Computed values

| crystal | system | functional | remark | relative energy (wurtzite phase = 0) [meV per formula unit] |
|---|---|---|---|---|
| Zn+Ti co-substituted rocksalt Al0.75Sc0.25N (cation-site fractions: 8.33% Zn, 8.33% Ti) | cell and ions relaxed to zero stress, single Al28Sc12Ti4Zn4N48 SQS cell | r²SCAN+rVV10 | this method missed its lab check | 107.0 |
| layered hexagonal ZnO with Si donors on 2.08% of the cation sublattice and compensating metal-site vacancies on 2.08% of it, flat layers imposed | cell and ions relaxed to zero stress, single Zn46SiO48 SQS cell | r²SCAN+rVV10 | not checked against measurements | 99.3 |
| layered hexagonal (held flat) Zn0.67Mg0.33O with Al on 8.33% of the cation sites and compensating vacancies on 4.17% of the cation sites | stress-free, one quasi-random Zn26Mg16Al4O48 cell | DFT (LDA) | not checked against measurements | 5.0 |
| AlN:Mg (rock salt, 6.25 cation% Mg, 2.08% of N sites vacant for charge compensation) | cell and ions relaxed to zero stress, single Al45Mg3N47 SQS cell | r²SCAN+rVV10 | this method missed its lab check | 228.0 |
| nonpolar layered hexagonal Al0.75Sc0.25N with its layers held flat and titanium substituting for 8.33% of the cations and carbon for 8.33% of the anions | cell and ions relaxed to zero stress, single Al32Sc12Ti4C4N44 SQS cell | DFT-r2SCAN | not checked against measurements | 97.6 |
| (Zn, Ti) co-doped layered hexagonal Al0.67Sc0.33N with 2.08% Zn and 2.08% Ti on the cation sites, layers held flat | cell and ions relaxed to zero stress, single Al30Sc16TiZnN48 SQS cell | HSE06 on r²SCAN+rVV10 geometries | not checked against measurements | 62.5 |
| sphalerite-type Zn0.67Mg0.33O with S on 8.33% of the anion positions | cell and ions relaxed to zero stress, single Zn32Mg16O44S4 SQS cell | HSE06 on r²SCAN+rVV10 geometries | not checked against measurements | 30.4 |
| layered hexagonal (held flat) AlN with Be on 8.33% of the cation sites and Si on 8.33% of the cation sites | stress-free, one quasi-random Al40Be4Si4N48 cell | r²SCAN+rVV10 | not checked against measurements | 241.5 |
| Mg+Ti co-substituted rocksalt Al0.67Sc0.33N (cation-site fractions: 4.17% Mg, 4.17% Ti) | cell and ions relaxed to zero stress, single Al28Sc16Ti2Mg2N48 SQS cell | r²SCAN+rVV10 | this method missed its lab check | 59.4 |
| rock salt GaN with Zn on 25% of the cation sites and Sn on 25% of the cation sites | stress-free, one quasi-random Ga24Zn12Sn12N48 cell | DFT-r2SCAN | the same calculation in r2SCAN+rVV10 missed its lab check | 627.4 |
| (Be, Ti) co-doped layered hexagonal AlN with 12.5% Be and 12.5% Ti on the cation sites, layers held flat | cell and ions relaxed to zero stress, single Al36Be6Ti6N48 SQS cell | r²SCAN+rVV10 | not checked against measurements | 146.7 |
| layered hexagonal ZnO with In donors on 8.33% of the cation sublattice and compensating metal-site vacancies on 4.17% of it, flat layers imposed | cell and ions relaxed to zero stress, single Zn42In4O48 SQS cell | HSE06 on r²SCAN+rVV10 geometries | not checked against measurements | 85.7 |